First-principles data

LaBiRuAlO6 (R3, No. 146), pressurized to 12 GPa / DFT (PBEsol) / volume: 10.8 Å³ per atom
CdIn2SiO6 (R3, No. 146) / r2SCAN+D3(BJ) (remark: doubtful: it includes the strain energy of another functional's geometry) / energy of formation: -2.02 eV per atom
MgIrGa intermetallic (I4mm, No. 107), under biaxial strain of -1% in the (001) plane / hybrid DFT (HSE06) / calculated band gap: 0.00 eV
Sc4YAlN6 (Amm2) / hybrid DFT (HSE06) / density: 4.575 g/cm³ / mean distance to the nearest neighbour: 2.143 Å / lattice constant a: 4.545 Å / lattice constant b: 4.540 Å / lattice constant c: 13.36 Å / mean distance from the Y site to its 6 nearest neighbours: 2.301 Å
In3P2As (P-4m2, No. 115) / GFN1-xTB (tight binding) / bulk modulus: 63 GPa
La2ZnCu intermetallic (Amm2, No. 38) / PET-OMat-S (machine-learned potential) (remark: without LO-TO splitting) / top optical phonon: 157 cm⁻¹
CaAg5 intermetallic (F-43m, No. 216) / DFT (r2SCAN) / energy of formation: -0.15 eV per atom
Hg2Zn3S4Se (R3m, No. 160) / DFT (PBEsol) / bulk modulus: 66 GPa
Sr3LaFe4C4 (strontium lanthanum iron carbide) (I4mm, No. 107) / MACE-MPA-0 (machine-learned potential) (remark: without LO-TO splitting) / top optical phonon: 476 cm⁻¹
NaScAg2Cl6 (sodium scandium silver chloride) (R3, No. 146), under biaxial strain of +1.5% in the (0001) plane / DFT (r2SCAN) / lattice constant a: 6.871 Å / lattice constant c: 17.75 Å / density: 3.408 g/cm³ / mean distance to the nearest neighbour: 2.560 Å / shortest distance from Ag to its first shell of neighbours: 2.642 Å / longest distance from Ag to its first shell of neighbours: 2.999 Å
LiMgH3 (lithium magnesium hydride) (R3c, No. 161), [11-20], [1-100] shear strain component = +2.25% / M08-SO / calculated smallest direct gap: 8.005 eV
La3In2 intermetallic (Immm, No. 71) / DFT (PBEsol) / longitudinal speed of sound in a polycrystal: 3.282 km/s / transverse speed of sound in a polycrystal: 1.751 km/s / elastic Debye temperature: 186.4 K